Simulation summary

## Zn₃Ni₂Y₂ (space group C2/m)
r²SCAN results
Ni–Zn nearest-neighbor distance: 2.45 angstrom
Y–Ni nearest-neighbor distance: 2.73 angstrom